First-principles data

IrAgS2 in P-3m1 by DFT (LDA) (remark: doubtful: it relaxed to a cell whose proportions differ from the given one's by over 8%) -> formation energy from the elements -0.28 eV/atom
InRbAs in C2/m by hybrid DFT (HSE06) (remark: doubtful: it includes the strain energy of another functional's geometry) -> formation energy from the elements -0.50 eV/atom
NbHf2Te6 in P-31m, ordered P-31m structure with 33% unlike-atom pairs by MS-PBEl (remark: doubtful: it includes the strain energy of another functional's geometry) -> formation energy from the elements -0.66 eV/atom
ZrWSe4 in Cmm2 by rev-vdW-DF2 -> formation energy from the elements -0.79 eV/atom
MgHfO3 in R-3 by MACE-MPA-0 (machine-learned potential) -> formation energy from the elements -3.33 eV/atom
Ca3OTe2 in P-3m1 by hybrid DFT (HSE06) -> formation energy from the elements -1.91 eV/atom
Sc4PtNi2Sn in R-3m by DFT (r2SCAN) -> formation energy from the elements -0.72 eV/atom
Lu2NiAl4Si2 in I4/mmm by rMS-RPBEl -> formation energy from the elements -0.55 eV/atom
Al2Co3Ta in P4/mmm by hybrid DFT (HSE06) (remark: doubtful: it includes the strain energy of another functional's geometry) -> formation energy from the elements -0.26 eV/atom
HgCd2Se2Te in Cm by DFT-PBEsol -> formation energy from the elements -0.38 eV/atom
TaHf4C5 in I4/m by RPA@r2SCAN -> formation energy from the elements -1.02 eV/atom
In2Au2Cu in P-3m1 by DFT-PBEsol -> formation energy from the elements -0.13 eV/atom
Al2GaIn3As6 in Cm by TPSS -> formation energy from the elements -0.31 eV/atom
TaTe2 in Pa-3 by OFR2 (remark: doubtful: it includes the strain energy of another functional's geometry) -> formation energy from the elements 0.01 eV/atom
Co2IrSc in P4/mmm by hybrid DFT (HSE06) (remark: doubtful: it includes the strain energy of another functional's geometry) -> formation energy from the elements 0.07 eV/atom
Hf3Rh2PdAl3 in P-62m by MS-B86bl -> formation energy from the elements -0.87 eV/atom
BaCaP in P4/nmm by PBEsol+D3(BJ) -> formation energy from the elements -0.93 eV/atom
Ti3Sb in Cmcm by DFT-PBEsol -> formation energy from the elements -0.41 eV/atom
FeNaCs2I6 in P-3m1 by PET-OMat-S (machine-learned potential) -> formation energy from the elements -1.06 eV/atom
Ti2Ca2O5 in P4/mmm by hybrid DFT (HSE06) -> formation energy from the elements -2.97 eV/atom
Au4In2SbP in I4/mmm by DFT-PBEsol -> formation energy from the elements 0.00 eV/atom
Al2Fe5V in R-3m by MACE-MPA-0 (machine-learned potential) -> formation energy from the elements -0.31 eV/atom
Co5Mo3 in P4/mmm by DFT-PBEsol (remark: doubtful: it relaxed to a cell whose proportions differ from the given one's by over 8%) -> formation energy from the elements 0.12 eV/atom
CdGe2O5 in P-1 by DFT-PBEsol -> formation energy from the elements -1.62 eV/atom